Computed values

Sc2HfPb2N2 in P-3m1 | DFT (r2SCAN) (remark: the magnetic order is undecided) | magnetization M: 0.00 μB per atom
IrSbPS4Cl3 in P-1 | r²SCAN+rVV10 | E_form: -0.64 eV atom⁻¹
Ge7Si8SeS32 in P2 | r²SCANh | E_form: -0.52 eV atom⁻¹
MnTiO4 in P21212 | r²SCAN+U | E_form: -2.53 eV atom⁻¹
BaHfN2 (0 0 1) in P4/nmm | DFT (r2SCAN) | ionization energy: 2.06 eV
NiTiF8 in P21212, nonmagnetic calculation | r²SCAN+rVV10 | modulus of elasticity in shear: 22.7 GPa | Young's modulus (Y): 56.7 GPa
BGSe in Pc | r²SCAN+rVV10 | computed direct band gap: 2.12 eV; vs measured: band gap = 2.64 eV
Ca4As2Se in I-42d, neutral Se vacancy | DFT (r2SCAN) | change in total supercell magnetisation on introducing a vacancy: 0.00 μB
Fe4SiSb2 in I4/mcm | a learned potential, on slabs that it relaxed and DFT didn't | ⟨γ⟩_Wulff (MLIP-relaxed slabs, not DFT-relaxed): 1.13 J/m^2 | surface area share of the dominant form in the equilibrium morphology (slabs relaxed by ML potential, not DFT): 41 % | equilibrium morphology flatness from MLFF-optimised slabs without DFT re-optimisation: 1 | elongation of the equilibrium crystal shape from slabs relaxed with a machine-learned potential rather than DFT: 1.15 | sphericity of the equilibrium crystal shape from slabs relaxed with a machine-learning potential rather than DFT: 0.94
Ba4Tb8Rh14Ir9 in P2/m | DFT (r2SCAN) | average volume per atom: 19.2 Å^3/atom
Sc2RuAl3 (11-20) in P63/mmc | DFT (r2SCAN) | work function: 3.94 eV
RhCuAs (2 0 1) in Pnma | DFT (r2SCAN) | surface energy: 0.95 J/m^2
YRu2 in P63/mmc | DFT (r2SCAN) | spin polarization P of the electric current (P < 0 for minority spin): 2 % | smallest principal plasma frequency: 3.71 eV | largest principal plasma frequency: 4.36 eV | resistivity–MFP product: 11.2 10⁻¹⁶ Ω m² | ρ0λ along the optimal transport axis: 8.1 10⁻¹⁶ Ω m² | ρλ along the worst axis: 13.8 10⁻¹⁶ Ω m²
HoNi4In in P63mc | DFT (r2SCAN) | average volume per atom: 14.1 Å^3/atom
diarsenic trisulfide (1 0 0) in I213 | r²SCAN+rVV10 | surface energy: 0.29 J/m^2
Li2BaHfS4 in I-42m | hybrid DFT (HSE06) | computed direct band gap: 4.05 eV